Within r2SCAN+rVV10, harmonic, AgTa2Te4 [Pm] is found to have a softest optical mode frequency at the Γ point (r2SCAN, negative for an unstable mode) of 47 cm⁻¹, an ω_max(Γ) (r2SCAN, no LO-TO splitting) of 217 cm⁻¹, a lowest r2SCAN phonon frequency at zone-boundary points q = G/2 (negative if imaginary) of 5 cm⁻¹, a frequency of the most unstable phonon mode from r2SCAN (negative, or 0 if all modes are stable) of 0 cm⁻¹, a highest r2SCAN phonon frequency of 217 cm⁻¹ and a r2SCAN phonon frequency averaged over all modes of 120 cm⁻¹.
Within r2SCAN+U, MnAsO4 [P2_1/c] (remark: without scattering by spins) is found to have a lattice thermal conductivity along the a axis at 300 K from the Boltzmann transport equation with r2SCAN+U of 3.62 W/m-K, a κ_lat,b (300 K, BTE, r²SCAN+U) of 3.72 W/m-K, a c-axis lattice thermal conductivity at 300 K from the Boltzmann transport equation with r2SCAN+U of 3.95 W/m-K, a lattice thermal conductivity along the most conductive direction at 300 K (BTE, r2SCAN+U) of 4.23 W/m-K and a directionally averaged isotopically pure lattice thermal conductivity κ_lat at 300 K from the Boltzmann transport equation with r²SCAN+U of 3.43 W/m-K.